Calculated properties

Task: estimate the r2SCAN result for SrCu$_{4}$TiO(PO$_{4}$)$_{4}$ in P42$_{1}$2.
Answer: electron band mass 12.00 m_0

Task: estimate the HSE06 result for BeZnGe2As4 in I-4.
Answer: theoretical minimum direct band gap 1.60 eV, theoretical E$_{g}$ (with SOC) 1.19 eV and theoretical min. direct gap (incl. SOC) 1.48 eV